DFT results

Within HSE06, As on Al's site in α-Al2O3 [R-3c] (charge -3, spin 1/2, about C1 symmetry, nucleus: Al with 6 O at 1.83 to 1.98 Å, 4.56 Å from the atom with the most spin) (remark: this charge is never the stable one; the isotropic part lacks core polarization) is found to have a ²⁷Al Fermi contact coupling A_iso of 23.2 MHz and a ²⁷Al anisotropic hyperfine constant b (A∥ = a + 2b) of 1.30 MHz.
Within transition-state theory on r²SCAN+rVV10, MoCl5 adsorbed on a full inhibitor layer of 2,2,6,6-tetramethyl-3,5-heptanedione (enol) (bound by Hthd → C11H19O2* + ½ H2; 1.3 per nm²) on clean (110) facet of W (1.48 nm² cell, gas at 10 Pa) (remark: not checked against measurements; with estimated vibrations) is found to have a lg θ_eq for molecular adsorption at 400 °C, with no reactions considered of 0.0.
Within r²SCAN+rVV10, the reaction NH3(g) → NH2* + H* (dissociative adsorption; NH2 goes to the Si atom and H to the C atom) at an atom of a step's edge and a top atom bonded to it (bare Si and bare C) on 4H-SiC(000-1) with bilayer-height steps and H termination away from the reaction site (2.62 nm² cell) (remark: not checked against measurements) is found to have an E_ads of the unreacted molecule (negative = bound) of -1.45 eV and a reaction energy ΔE, separated reactants → product of -3.32 eV.
3C-SiC (F-43m) with In on 0.926% of the Si sites (4.5×10²⁰ cm⁻³) (periodic array of neutral dopants, at the undoped r2SCAN lattice, no spin-orbit coupling) was studied in TASK on r²SCAN geometries (remark: not checked against measurements; its carriers are neither clearly free nor bound), where its ΔE_CBM (doped minus undoped, host cores aligned) equals 0.036 eV, its band-unfolding weight of the CBM state equals 99 %, its proportion of the CBM wavefunction residing on In equals 0.9 % and its CB edge exchange splitting (minority spin minus majority spin) equals 0.000 eV.
Within r²SCAN+rVV10 with HSE06 band edges, ruthenium incorporated on the arsenic sublattice in monoclinic As2Se3 [C2/m, #12] (on the 4i site with 6 Se neighbours at a mean 2.68 Å) (remark: less sure for a partly filled d or f shell; this method missed its lab check) is found to have an ε(+1/0) − E_v of 0.26 eV, an E_c − ε(+1/0) of 0.80 eV, an ε(0/-1) − E_v of 0.65 eV and an E_c − ε(0/-1) of 0.41 eV.
cubic LaFe4P12 [Im-3, #204] (r2SCAN structure) was studied in LAK, where its average Fermi velocity equals 2.04 ×10⁵ m/s.
the elementary step SiCl3F* + * → SiCl3* + F* on Mo3Si(110) with Si termination was studied in optB88-vdW//rev-vdW-DF2 (remark: not checked against measurements), where its energy of reaction with all species adsorbed separately equals -0.83 eV.
Within RPBE//rev-vdW-DF2, TaF adsorbate on Al3Ta(110), Al-terminated (remark: the same calculation in rev-vdW-DF2 missed its lab check) is found to have a formation energy relative to Ta(s), HF(g) and H2(g) of -0.24 eV.
orthorhombic LaNi [Cmcm, #63] (r2SCAN structure, axes a < c < b) was studied in HSE06 + Boltzmann transport with a constant mean free path (remark: not checked against measurements), where its [ρ(B) − ρ(0)]/ρ(0) (orbital, B ⊥ J, mean of three axes, Bλ = 100 T nm) equals 1.2 %, its [ρ(B) − ρ(0)]/ρ(0) (orbital, B ⊥ J, mean of three axes, Bλ = 1000 T nm) equals 28 %, its three-axis-averaged longitudinal orbital magnetoresistance at Bλ = 100 T·nm equals 0.75 % and its three-axis-averaged longitudinal orbital magnetoresistance at Bλ = 1000 T·nm equals 18 %.
Within PBEsol + Boltzmann transport with a constant mean free path, hexagonal BaCuSb [P6_3/mmc, #194] (r2SCAN structure) (remark: the same calculation in r2SCAN missed its lab check; without dispersion, so weakly bound layers or chains may lie too far apart; it has a gap, or nearly one, in some functional, so may be no metal; the mean Hall coefficient's sign depends on the scattering that is assumed; so anisotropic that a polycrystal's value can lie far from the mean) is found to have an ordinary R_H at 295 K (H ∥ a, low-field limit, negative if electron-like) of -63.0 ×10⁻¹⁰ m³/C, an ordinary Hall coefficient R_0 in the low-field limit (T = 295 K, H ∥ c, negative for electrons) of 32.5 ×10⁻¹⁰ m³/C and a direction-averaged ordinary low-field Hall coefficient R_H at 295 K (negative for electrons) of -31.2 ×10⁻¹⁰ m³/C.
Within scalar-relativistic LDA, an isolated pair of neutral B and Hf atoms (lowest electronic state found, classical scattering by the repulsive part of the potential, by centre-of-mass energy) (remark: not checked against measurements) is found to have a transport cross section at 100 eV of 2.44 Å², a transport cross section at 300 eV of 1.44 Å², a transport cross section at 1000 eV of 0.695 Å² and a transport cross section at 3000 eV of 0.318 Å².
Within ωB97X-D3(BJ), the initial complex of RhF6 with SiH2Cl2 on the gas-phase ligand-exchange pathway to RhHF5 + SiHCl2F (quartet) is found to have an interatomic distance R(Rh-F) for the bond cleaved during the reaction of 2.02 Å, a MBO of the Rh–F bond that breaks in the reaction of 0.38, an interatomic distance R(Si-H) for the bond cleaved during the reaction of 1.46 Å, a MBO of the Si–H bond that breaks in the reaction of 0.95, a d(Rh–H) for the bond formed by the reaction of 3.39 Å and a Rh-H MBO (bond formed on reaction) of 0.00.
Tantalum incorporated on the silicon sublattice in β-Si3N4 (in its lowest form at each charge) was studied in HSE06 (remark: not checked against measurements), where its ε(+1/0) − E_v equals 3.08 eV, its pressure coefficient of the (+1/0) transition level relative to the valence band maximum equals 8 meV/GPa and its linear pressure coefficient of E_CBM − ε(+1/0) equals 6 meV/GPa.
gaseous Al(SiH3)Cl2 (name: dichloro(silyl)aluminium) was studied in CCSD(T)//ωB97X-D3(BJ) (remark: not checked against measurements), where its vertical IP equals 10.51 eV, its adiabatic ionisation potential (AIP) equals 9.51 eV, its EA (vertical) equals 0.26 eV, its adiabatic EA equals 1.20 eV and its negative-ion vertical detachment energy equals 2.18 eV.
Within RPBE, a 5-atom Ag cluster on Mo(110) (lowest form found, unreacted with the surface) (remark: the same calculation in r2SCAN+rVV10 missed its lab check) is found to have an average adatom–adatom binding energy per atom of the cluster, isolated-adatom reference (positive = attractive) of 0.05 eV, a dissociation energy for loss of one atom as an isolated adatom of 0.09 eV, an E_form per atom (vs. bulk metal) of -0.29 eV, a cluster binding energy per atom with respect to atoms in vacuum (> 0 if bound) of 2.31 eV and an energy cost of dividing into two surface-bound clusters with 3 and 2 atoms of 0.14 eV.
W on Ge's site in cristobalite-like GeSe2 [I-42d] was studied in r²SCAN+rVV10 (remark: this charge state isn't settled), where its nearest-neighbour W–Se distance, charge state -2 equals 2.37 Å and its displacement of W from the lattice site in charge state -2 equals 0.37 Å.
An F atom (in C4F6; bonded to C; F-C 1.31 Å; one of 2 alike) of reacted hexafluorobutadiene (inserted into a surface Si-O bond) on dried amorphous SiO2 surface with strained, exposed Si and a free OH density of 1.4 nm⁻² (coverage 0.69 per nm²) was studied in r²SCAN ΔSCF on r²SCAN+rVV10 geometries (remark: its lab check passed, but had no case like this; one small patch, and a learned potential made the glass; the surface is metastable, as it has a lower form; other products may be lower), where its F 1s core ionization energy (relative to the vacuum level of the surface with no adsorbate, calibrated using one experimental peak) equals 694.19 eV.
Within rev-vdW-DF2//r²SCAN+rVV10, the reaction 1/2 Cl2(g) → Cl(surface) on Cl adsorbed on clean Ag(111), coverage 4.6 nm⁻² (0.86 nm² cell) (remark: r2SCAN+rVV10 missed its lab check) is found to have a mean ΔE_rxn from zero up to this coverage of -1.68 eV and a mean energy change of the reaction on going from 3.5 nm⁻² to this coverage of -1.68 eV.
Within PBEsol ΔSCF on r²SCAN geometries, a Hf atom (bonded to 5 O at 2.00 to 2.46 Å and 1 Mo at 3.46 Å; 2.5 Å into the monoclinic HfO2(010) from the electrode's outer plane) in a stack of monoclinic HfO2(010) between Mo(110) electrodes (remark: atoms' shifts narrowly missed their lab check; one small model of the interface; a final state screened by an electron from the metal, up to 1 eV under the poorly screened one; the oxide's binding energies are probably too high) is found to have a Hf 4f binding energy relative to gas-phase HfF4 (solid referenced to the Fermi level, gas to the vacuum level) of -9.32 eV.
The reaction [C4H9S]* + MoOCl4 → Cl* + [C4H9S]MoOCl3* at a full inhibitor layer of butanethiol (bound by BuSH → C4H9S* + ½ H2; 5.6 per nm²), less one molecule per cell, on bare TiN(100) (1.78 nm² cell, gas at 10 Pa) was studied in transition-state theory on optB88-vdW//r²SCAN+rVV10 (remark: not checked against measurements; from a constrained structure, not a true saddle; the adsorbed precursor is ionized, so this holds only at about one per cell; the reference layer relaxed to a lower form; the top may be a constrained point on the way into the layer; with estimated vibrations), where its log k (base 10, k in s⁻¹) for the surface reaction from the adsorbed state at 400 °C equals 7.7.
Within RPBE on rescaled r²SCAN geometries, a free-standing [001] nanowire (d = 0.47 nm) of orthorhombic RhSi [Pnma, #62] (8 atoms per repeat, as Rh4Si4) (remark: partly reconstructed from the ideal cut) is found to have a broadened density of states at the Fermi level (E_F in the band gap) of 0.0254 states/(eV atom).
Within HSE06, a self-trapped hole center in a-InGaZnO4 (peroxide configuration, q = +2) (on atoms within a few Å of an O site at the top of the valence band, originally bonded to Zn at 1.91 Å, In at 2.04 Å, In at 2.10 Å, Fermi level at the conduction band minimum, against the perfect film) (remark: a learned potential made the glass; not checked against measurements, and a related check on crystals missed; one site in one model) is found to have a formation energy at charge +2 of 3.10 eV.
A Zn atom (bonded to 4 O; 3.77 Å from the defect) at interstitial H (charge -1; as a hydroxyl; nearest metals Ga at 2.2 Å, Ga at 2.4 Å, Zn at 2.4 Å, Zn at 2.6 Å and Zn at 2.7 Å) in amorphous Ga-Zn oxide (Ga:Zn = 1:1) was studied in r2SCAN (remark: such values missed their lab check; a learned potential made the glass; metals trap two of the electrons, and in HSE06 such forms are almost never as stable as charge +1; includes a lasting rearrangement of the glass), where its ⁶⁷Zn quadrupole coupling constant (C_Q) equals 17.4 MHz and its asymmetry parameter of the nuclear quadrupole interaction equals 0.51.
CHCCHCHCHC/Pt(111) was studied in optB88-vdW//rev-vdW-DF2 (remark: the same calculation in rev-vdW-DF2 missed its lab check), where its formation energy (reference species: CH4(g), H2(g)) equals 6.10 eV.